With Stillinger-Weber (force field), we obtain for trigonal HgCd₂SeTe₂ [P3m1, no. 156] a lowest zone-center optical phonon frequency (negative if imaginary) of 40.24 cm^-1.
Calculations on CoZnTe2 [R3m] (+1.5% uniaxial strain along [1-100]) with PBEsol yield a density of states N(E) averaged over approximately E_F ± 0.2 eV of 0.685 states/eV per atom, a mean Fermi speed of 3.475 10⁵ m/s, a spin polarization P close to the Fermi level of -11.50 %, a largest atomic spin magnetic moment of 1.289 μB, a total energy per atom referenced to zero strain of 0.812 meV/atom and a uniaxial stress (tension positive) of 0.775 GPa.